Calculated properties

r2SCAN+rVV10 run on hexafluoroacetylacetone (enol) adsorbed on bare monoclinic HfO2(-111), coverage 0.76 per nm², intact (remark: at best metastable, as a reacted form is lower in r2SCAN+rVV10) finished: shortest bond from adsorbate F to surface Hf = 2.71 Å, shortest bond from adsorbate O to surface Hf = 2.09 Å, shortest bond from adsorbate C to surface O = 1.37 Å, largest change in carbon-oxygen bond length on adsorption = 0.162 Å, largest C-C bond length change upon adsorption = 0.128 Å, largest change in carbon-fluorine bond length on adsorption = 0.065 Å